Computed values

indium gallium aluminum arsenide (InGa3Al2As6) [P1, triclinic], tin substitutional on indium (Sn_In), 1 in every 4 substituted by MACE-MPA-0 (machine-learned potential) -> substitution energy 0.43 eV
Ca2CdBi2 intermetallic [Cmc21, orthorhombic] by MACE-MPA-0 (machine-learned potential) -> formation energy -0.66 eV/atom
lead palladium chloride (Pb2PdCl6) [P21/c, monoclinic], (001) slab, 16.1 Å slab by r²SCAN -> surface energy 0.18 J/m2
Sc2PBi [R3m] by HSE06 (remark: doubtful: it includes the strain energy of another functional's geometry) -> formation energy -1.15 eV/atom
Ta2Ru5Al3 intermetallic [P-1, triclinic], neutral aluminum antisite on the ruthenium site (Al_Ru) (site 2 of 3), cell size N_atoms = 30 by r²SCAN -> mean outward shift of the defect site's first shell of neighbours 0.053 Å, largest shift of a host atom 0.080 Å
Hf6Sb2As(10-10) surface [P-62m, hexagonal], 6.5 Å slab by r²SCAN -> density of states within about 0.2 eV of the Fermi level 0.797 states/eV per atom
A15 Mo3Sn [Pm-3n, cubic], aluminum substitutional on molybdenum (Al_Mo), 1 in every 24 substituted by HSE06 -> substitution energy 0.43 eV
Ba2Mg6Sn3 [P-62m], (10-10) surface, 7.6 Å film by MVS -> density of states within about 0.2 eV of the Fermi level 0.251 states/eV per atom
indium gallium aluminum arsenide (In3Ga2AlAs6) [C2, monoclinic] by PBEsol -> bulk modulus 62 GPa
lanthanum copper sulfide (LaCuS2) [P3m1, trigonal] by HSE06 -> calculated smallest direct gap 3.053 eV
HfZrMoIr intermetallic [F-43m, cubic], (110) slab, 4.6 Å slab by HSE06 -> density of states within about 0.2 eV of the Fermi level 0.785 states/eV per atom
magnesium tantalum nitride (Mg2TaN3) [C2/c, monoclinic], silicon substitutional on nitrogen (Si_N) (next to 3 Mg and 2 Ta), 1 in every 24 substituted by r²SCAN+D3(BJ) -> net spin moment of the cell 1 μB, largest spin moment on one atom 0.104 μB
Cs2IrOCl5(001) surface [Cmcm, orthorhombic], 8.6 Å slab by PBEsol -> surface energy 0.08 J/m2
cesium titanium fluoride (Cs2TiF6) [Fm-3m, cubic], (110) slab, 9.5 Å slab by PBEsol -> calculated band gap 4.88 eV
Hf2MnRh intermetallic [P4/mmm, tetragonal], neutral manganese antisite on the rhodium site (Mn_Rh), cell size N_atoms = 32 by PBEsol -> density of states within about 0.4 eV of the Fermi level 0.691 states/eV per atom
ordered YAs0.5Sb0.5(11-20) surface [P63/mmc, hexagonal], 6.2 Å slab by PBEsol -> surface energy 1.28 J/m2
HfMo2Ga2 intermetallic [P4/mbm, tetragonal] by PBEsol -> density of states within about 0.2 eV of the Fermi level 0.394 states/eV per atom, shear modulus (Hill average) 109.1 GPa, Young's modulus (Hill average) 274.4 GPa, elastic constant C11 331.9 GPa, elastic constant C12 118.6 GPa, elastic constant C13 121.1 GPa
ordered WSi0.5Ge1.5 [Amm2, orthorhombic] by r²SCAN -> density of states within about 0.4 eV of the Fermi level 0.330 states/eV per atom
TiAlCu3 [R3m] by PBEsol -> density 6.785 g/cm³, mean distance to the nearest neighbour 2.480 Å, lattice constant a 4.193 Å, lattice constant c 12.80 Å, mean distance from Cu to its 12 nearest neighbours 2.690 Å, mean distance from Al to its 12 nearest neighbours 2.694 Å
MgLaPd intermetallic [P-62m, hexagonal], (10-10) slab, 19.8 Å slab by HISS -> density of states within about 0.2 eV of the Fermi level 0.677 states/eV per atom
SrFeRhAs2 [I-4m2], (100) surface, 6.0 Å film by PET-OMat-S (machine-learned potential) -> surface energy 0.98 J/m2
La3Pd4 [R-3], neutral Pd vacancy (site 1 of 3), 28-atom cell by HISS -> density of states within about 0.4 eV of the Fermi level 0.540 states/eV per atom
PtNi2Cu3Al6 intermetallic [P4mm, tetragonal], neutral nickel antisite on the copper site (Ni_Cu) (next to 8 Al, 5 Cu and 1 Ni), cell size N_atoms = 48 by r²SCAN -> mean outward shift of the defect site's first shell of neighbours -0.030 Å, largest shift of a host atom 0.202 Å
Y2CI2 [R-3m, rhombohedral] by LDA -> calculated band gap 0.22 eV
magnesium telluride (MgTe) [Fm-3m, cubic] by HSE06 -> shear modulus (Hill average) 33.64 GPa, Young's modulus (Hill average) 82.62 GPa, elastic constant C11 97.15 GPa, elastic constant C12 27.35 GPa, elastic constant C44 32.83 GPa, Poisson's ratio (Hill average) 0.228
NbW7 [R-3m], neutral W-on-Nb antisite, 32-atom cell by SG4 -> density of states within about 0.4 eV of the Fermi level 0.423 states/eV per atom
Li2In2STe3 [C2, monoclinic], neutral indium vacancy (V_In), cell size N_atoms = 32 by PBEsol -> net spin moment of the cell 1 μB, largest spin moment on one atom 0.253 μB
Hf5AlPb2 intermetallic [I4/mcm, tetragonal], (101) slab, 7.4 Å slab by PET-MAD-S 1.6 (machine-learned potential) -> surface energy 1.70 J/m2
yttrium platinum germanide (YPt2Ge) [Pnma, orthorhombic], silicon substitutional on germanium (Si_Ge), 1 in every 8 substituted by HSEsol -> density of states within about 0.4 eV of the Fermi level 0.283 states/eV per atom
Pt4Zn2InGa intermetallic [Amm2, orthorhombic] by r²SCAN (remark: doubtful: the cell and its end members may not have kept one structure) -> energy of mixing from Pt4Zn3Ga and Pt4In3Ga in the I4/mmm structure 27.44 meV/atom
strontium scandium copper telluride (SrScCuTe3) [Cmcm, orthorhombic], (110) slab, 8.0 Å slab by SevenNet-l3i5 (machine-learned potential) -> surface energy 0.35 J/m2
scandium silver selenide (ScAgSe2) [P212121, orthorhombic], (100) slab, 6.0 Å slab by HSE06 -> calculated band gap 2.03 eV